Computed values

Compound; Symmetry; System; Theory; Result
Sr4Mg3; -; (110) film, about 9 Å thick, with Al for the outermost Mg; DFT (PBEsol); "average nearest-neighbor distance 3.279 Å; distance between the outermost atomic planes 6.074 Å; distance from a substituent to the closest unsubstituted atom of the slab 2.883 Å"
AlAu2Ca(100); Pnma; 3.7 Å thick; DFT (PBEsol); work function Φ 3.8 eV
ScHfTi2Sb2; I4mm; Ta substituting for Ti, 1 in 10; DFT (r2SCAN); electronic DOS in a window of about ±0.4 eV centered on the Fermi energy 0.739 states/eV per atom
AlAu5Mg4; P4/mmm; neutral boron at an interstitial site, simulation box of 40 atoms; DFT (PBEsol); electronic DOS in a window of about ±0.4 eV centered on the Fermi energy 0.267 states/eV per atom